Calculated properties

Formula  Space group  Method  Remark  Result
Ga3O14Pb3SbSi2  No. 150  DFT-r2SCAN  has imaginary modes  largest imaginary phonon frequency -32 1/cm; highest lattice vibrational frequency 1013 1/cm; maximum longitudinal phonon frequency at the Gamma point 1006 1/cm
TaO(AsO4)  Pnma  DFT-r2SCAN  has imaginary modes  largest imaginary phonon frequency -72 1/cm; highest lattice vibrational frequency 1082 1/cm; maximum longitudinal phonon frequency at the Gamma point 1082 1/cm
Al3F12KRb2  No. 166  DFT-r2SCAN  has imaginary modes  largest imaginary phonon frequency -28 1/cm; highest lattice vibrational frequency 803 1/cm; maximum longitudinal phonon frequency at the Gamma point 803 1/cm
ordered Hf0.5Ti0.5Se2  No. 10  r2SCAN+rVV10  has imaginary modes  largest imaginary phonon frequency -35 1/cm
Ba4CrPa3O12  Im-3m  DFT-r2SCAN  has imaginary modes  largest imaginary phonon frequency -135 1/cm
F6FeInV  No. 5  r2SCAN+U  has imaginary modes  largest imaginary phonon frequency -145 1/cm; highest lattice vibrational frequency 572 1/cm; maximum longitudinal phonon frequency at the Gamma point 572 1/cm
As2BaHfO8  No. 12  DFT-r2SCAN  has imaginary modes  largest imaginary phonon frequency -42 1/cm; highest lattice vibrational frequency 978 1/cm; maximum longitudinal phonon frequency at the Gamma point 963 1/cm
BaO6Sr2Te  No. 14  DFT-r2SCAN  has imaginary modes  largest imaginary phonon frequency -75 1/cm; highest lattice vibrational frequency 695 1/cm; maximum longitudinal phonon frequency at the Gamma point 695 1/cm
CrO6SbSr2  No. 12  r2SCAN+U  has imaginary modes  largest imaginary phonon frequency -20 1/cm; highest lattice vibrational frequency 796 1/cm
BaInIrO6  No. 149  DFT-r2SCAN  has imaginary modes  largest imaginary phonon frequency -110 1/cm
CoCl2·2H2O  No. 12  r2SCAN+U+rVV10  has imaginary modes  largest imaginary phonon frequency -25 1/cm; highest lattice vibrational frequency 3672 1/cm; maximum longitudinal phonon frequency at the Gamma point 3672 1/cm
SrCa3(CO3)4  R32  DFT-r2SCAN  has imaginary modes  largest imaginary phonon frequency -61 1/cm; highest lattice vibrational frequency 1576 1/cm; maximum longitudinal phonon frequency at the Gamma point 1576 1/cm